A vacancy of Ge next to interstitial F in diamond-cubic Ge (Fd-3m) (at the measured lattice, charge -1, spin 1, about Cs symmetry, nucleus: Ge with 3 Ge at 2.47 to 2.53 Å, 3.36 Å from the atom with the most spin) was studied in PBEsol on HSE06 geometries (remark: the ground state is unsure; probably depends on the cell's size; not a gapped ground state in this method; the isotropic part lacks core polarization), where its isotropic hyperfine coupling A_iso of the ⁷³Ge nucleus equals -94.0 MHz and its ⁷³Ge dipolar hyperfine constant T (A∥ = a_iso + 2T) equals -1.89 MHz.
the H interstitial near the amorphous HfO2/monolayer WS2 interface (0.4 Å inside 1L WS2 from interface #2, 1 O neighbours at charge +1, 1 Hf neighbours at charge -1) was studied in HSE06+D3(BJ) (remark: one site in one model; one charge is only metastable; this method missed its lab check; includes rebonding), where its mass-weighted atomic displacement on charge capture or emission, ΔQ (+1/-1) equals 10.2 amu^½ Å.
Within DFT (r2SCAN), F-doped rutile GeO2 (P42/mnm) with 3.12% of the O sites substituted (2.2×10²¹ cm⁻³) (periodic neutral impurities, r2SCAN lattice of the undoped host, spin-orbit coupling neglected) (remark: not checked against measurements) is found to have a doping-induced valence band edge shift (aligned at the host cores) of -0.091 eV, an unfolded weight at the valence band edge E_v of 97 %, a F share of the VB edge of 0.4 %, a ΔE_C on doping (host-core aligned) of -0.179 eV, a retained spectral weight at the conduction band minimum (CBM) of 98 % and a percentage contribution of fluorine to the conduction band minimum (CBM) of 0.8 %.
A C atom (in C2H5Zn; bonded to 3 H and C) of the adsorbed product of the step ZnEt2 → ZnEt* + Et* on clean Cu(100) (areal coverage of 0.99 per square nanometer) was studied in r²SCAN on r²SCAN+rVV10 geometries (remark: the product may have lower forms), where its ground-state partial charge on C from Bader analysis equals 0.01 e, its Q_Bader of C (final state, incl. core-hole charge) equals -1.11 e and its adsorbate Bader electron gain in the core-hole state (overstates charge transfer) equals 0.56.